| compound | system | functional | remark | result |
|---|---|---|---|---|
| adsorbate-free Cu (111) facet | Si atom (bonded to 2 O and 2 C) of intact adsorbed SiMe2(OMe)2, 1.14 nm⁻² coverage | RPBE ΔSCF on r²SCAN+rVV10 geometries | its lab check passed, but had no case like this; the hole is probably overscreened in this small cell | Si 2p3/2 core-level binding energy relative to E_F (calibrated against one experimental peak) 102.25 eV |
| the aqueous equilibrium [La(C2H4NO2)(H2O)8]²⁺ ⇌ [La(C2H4NO2)(OH)(H2O)7]⁺ + H⁺ | ligand, in any protonation state: glycinate | r²SCAN-D4/SMD//B3LYP-D4 with no outer waters and a literature proton hydration energy | the same calculation in ωB97M-V/SMD missed its lab check; the method's mean absolute error on like measurements is 4.0 log units | acidity constant pK_a at 25 °C 11.8 |
| As on Ga's site near the interface of HfO2 on GaAs(110) | 7.1 Å into the GaAs from interface 2, the lower (110) face of GaAs against HfO2, at a site bonded to 4 As | HSE06 | one site in one model; this method missed its lab check | defect transition level (+2/+1) above E_V of GaAs 0.38 eV; energy from the +2/+1 defect transition level up to the GaAs CBM 0.86 eV; (+2/+1) charge transition level above the VBM of amorphous HfO2 3.58 eV; thermodynamic transition level (+2/+1), energy below the conduction band minimum of amorphous HfO2 1.98 eV; defect transition level (+1/0) above E_V of GaAs 0.75 eV; energy from the +1/0 defect transition level up to the GaAs CBM 0.50 eV |
| low-cristobalite SiO2(101) (single-silanol coverage: 4.9 nm⁻²) | gain peak (mostly the O-H stretch of OH bonded to Si) in the infrared difference spectrum (after less before, reacting groups only, field normal to the surface, 20 cm-1 line width) of the step O-HfCl3* + HCOOH → O-HfCl2(O2CH)* + HCl (earlier: HfCl4 binds at O-H and loses Cl as HCl), simulation cell of 1.6 nm² | r²SCAN+rVV10 | such values missed their lab check in r2SCAN+rVV10; the product may have lower forms | harmonic normal-mode frequency 3822 cm⁻¹ |